Computed values

V₃NbC₂N₂ [Pmm2] by LDA (remark: doubtful: it includes the strain energy of another functional's geometry) → ΔEf -0.94 eV atom⁻¹